Computed values

PW6B95-D3(BJ)//ωB97X-D3(BJ) predicts that the gas-phase protolysis Pt(CH3)2CpI + HI → Pt(CH3)CpI2 + CH4 (remark: the same calculation in ωB97M-V missed its lab check on transition metals' reaction enthalpies) has a ΔH of reaction at 298 K of -106.8 kJ mol⁻¹. DFT (r2SCAN) predicts that an O atom (neighbours Zn at 1.95 Å (which has 5 O), Ga at 2.06 Å (5 O), In at 2.10 Å (5 O), In at 2.21 Å (6 O); 2.57 Å from the defect) at an O vacancy with one H 2.9 Å away (charge 0; as H on metal; the missing O was bonded to 3 In and 1 Ga; the metals nearest to the vacant site are In at 1.8 Å, In at 2.2 Å, Ga at 2.2 Å, In at 3.4 Å and In at 3.6 Å) in am-InGaZnO4 (remark: a learned potential made the glass; it may ionize in a larger cell; this form is never the stable one in HSE06) has a s-channel spin population in the atom's projector augmented-wave sphere of 0.003 electrons and a p-orbital spin population in the atom's PAW sphere of 0.048 electrons. B2GP-PLYP-D3(BJ)//ωB97X-D3(BJ) predicts that the gas-phase dissociative electron attachment e⁻ + Sc(NHMe)3 → Sc(NHMe)2 + NHMe⁻ (remark: not checked against measurements) has a minimum energy thermochemically required for the reaction at 0 K of 3.66 eV. HSE06 on r2SCAN geometries gives a Ga atom (bonded to 4 O and 1 H; to 4 O without the defect; 1.76 Å from the defect) at an O vacancy with one H 2.8 Å away (charge -1; as H on metal; the missing O was bonded to 2 Ga and 1 Zn; the metals nearest to the vacant site are Ga at 1.5 Å, Ga at 1.5 Å, Zn at 2.6 Å, Ga at 3.5 Å and Zn at 3.5 Å) in amorphous Ga-Zn-O with Ga:Zn = 2:1 (remark: such values missed their lab check; a learned potential made the glass; metals trap two of the electrons) a ⁷¹Ga C_Q of 17.8 MHz. r2SCAN molecular dynamics predicts that one impact of a neutral 5 eV Cl atom on m-HfO2(-111) fluorinated to 18.3 F atoms/nm² (incidence normal to the surface, impact site 0.1 Å from the uppermost Hf atom, passing 0.54 Å from F sitting 1.8 Å above the top and 0.10 Å from Hf sitting at the top, target at 0 K, depths relative to the host's topmost atom, positive down) (remark: the total energy wasn't well conserved; one trajectory, not a mean) has a projectile's kinetic energy 1.3 fs into the simulation of 5.05 eV, a projectile's kinetic energy 13.3 fs into the simulation of 5.07 eV, a projectile's kinetic energy 25.4 fs into the simulation of 4.48 eV, a projectile's kinetic energy 35.6 fs into the simulation of 2.08 eV, a projectile's kinetic energy 42.8 fs into the simulation of 1.02 eV and a projectile's kinetic energy 72 fs into the simulation of 0.93 eV. B3LYP-D4/C-PCM predicts that the transition state in the aqueous oxidation of the Si-Si bond of SiH2-Si on an edge of a ten-atom cage cut from silicon and capped with H, as on a (100) face (a cluster model of silicon) by H2O2 with HCl (3 further explicit waters, etchant at 1 mol/L, its parts already together, one-step oxidation; at this point: 2 Si-O bonds form, Si-Si breaks, O-O breaks and 2 H transfers) has an internuclear distance of the scissile Si–Si bond to the leaving group of 2.429 angstrom, a magnitude of the unstable-mode frequency of 463 1/cm, a Si-O distance (forming bond) of 1.928 angstrom and an attack angle relative to the bond to the leaving group of 73 deg. ωB97M-V/SMD//B3LYP-D4 predicts that the first intermediate in the aqueous cleavage of the Si-O bond of Si(OH)F2-OSi(OH)3 (a cluster model of SiO2) by HF with H3PO4 (3 further explicit waters, etchant at 1 mol/L, its parts already together, associative path; at this point: adduct) has a Wiberg bond order between the central Si and the leaving O of 0.66, an IAO atomic charge at the Si centre of 2.01 e and an intrinsic atomic orbital (IAO) charge of the departing oxygen of -1.02 e. RPBE//r2SCAN+rVV10 predicts that the reaction H2(g) + CH3* → H* + CH4(g) (exchange with a surface group; the molecule's H atom bonds to the surface group's C atom, and the rest of the molecule stays on the surface) at a surface In atom on InSb (110) surface, otherwise clean (neighbouring Sb site occupied by H, cell area 1.80 nm²) (remark: not checked against measurements) has a ΔE‡ (from the adsorbed state) of 1.45 eV, an energy of the transition state above the separated reactants of 1.49 eV, an Ea,rev (from adsorbed products) of 1.69 eV and an overall barrier height, largest energy difference between any state and a later, higher one, counting desorption of 1.49 eV. r2SCAN+rVV10 predicts that the reaction As-Se + HCl → As-Cl + H-Se of one molecule with one As-Se bond in As2Se3 in non-crystalline form (transition structure for scission of a representative 2.42 Å bond in a 100° As–Se–As bridge, target As bound to 3 Se, departing Se to 2 As) (remark: a learned potential made the glass; a higher saddle may lie on the way) has an imaginary frequency ν‡ with the rest of the glass network frozen of 48 1/cm, a distance between the attacked As and the leaving Se of 2.92 angstrom, a d(As–Cl) between the attacked atom and the Cl from the molecule of 2.52 angstrom, a distance of the transferred hydrogen atom from the molecule's chlorine atom of 2.87 angstrom and a r(leaving Se···transferred H) of 1.50 angstrom. r2SCAN+rVV10 + harmonic transition-state theory on rescaled r2SCAN geometries and vibrations predicts that interstitial B (B_i) diffusion in Ti5Si3 (P63/mcm) (along the [001] axis of maximum diffusivity) (remark: not checked against measurements) has a log₁₀ D (D in m²/s) at 100 °C of -44.7, a log₁₀ D (D in m²/s) at 400 °C of -27.2, a log₁₀ D (D in m²/s) at 800 °C of -19.1, an Arrhenius activation energy Ea of diffusion at 400 °C of 2.90 eV and a log10 of the diffusion pre-exponential factor D0 (m²/s) at 400 °C of -5.5. DFT (r2SCAN) gives one bromine atom introduced into the amorphous Ru50Ta50 structure (cell-averaged, highest barrier point of the easiest cell-spanning diffusion path) (remark: a learned potential made the glass) a Br–host nearest-neighbor distance of 2.37 angstrom and a bromine coordination number of 7. DD-RSH-CAM predicts that a W_Al center in Al4Sb3As (P-43m) (ordered phase of the alloy) has a zero-phonon line (ZPL) for electron capture at q = +1 of 0.84 eV, a reorganisation energy λ for electron capture by a centre of charge +1 of 0.21 eV, a ⟨ħω⟩ (e⁻ capture, initial q = +1) of 23 meV, a Huang–Rhys factor (lower bound) for electron capture in the +1 charge state of 9.2, a classical barrier height Eb for radiationless electron capture at defect charge +1 of 0.48 eV and a luminescence peak if a centre of charge +1 captures an electron radiatively of 0.63 eV.